Calculated properties

* orthorhombic CsMgCuSe2 (space group No. 67): HSE06 theoretical E_gap 3.35 eV
* monoclinic PdGeSe4 (space group No. 10): rVV10 E_form -0.18 eV atom⁻¹
* cubic Mg3Al (space group No. 221): HSE06 E_form 0.02 eV atom⁻¹
* trigonal ordered Sn0.25Si0.75 (space group No. 156), -3% uniaxial strain along [0001]: GFN1-xTB (tight binding) volume per atom 23.8 Å3/atom